Calculated properties

trimolybdenum phosphide (C2/m) | DFT-r2SCAN | density ρ 9.06 g/cc | atomization energy per atom 5.29 eV per atom | density of states at the Fermi level 0.656 per eV per atom; vs measured: Mo3P (α-V3S type, I-42m): density 9.07 g/cm³ (298 K)
Sc3Zr2N4 (C2/m) | DFT-r2SCAN | density ρ 5.27 g/cc | energy relative to competing phases 64 meV per atom | atomization energy per atom 6.59 eV per atom | density of states at the Fermi level 0.29 per eV per atom
Y2GaC (P6_3/mmc) | DFT-r2SCAN | density ρ 5.01 g/cc | atomization energy per atom 5.12 eV per atom | density of states at the Fermi level 0.845 per eV per atom
PbGe7O16 (Immm) | DFT-r2SCAN | density ρ 6.81 g/cc | energy relative to competing phases 61 meV per atom | atomization energy per atom 4.80 eV per atom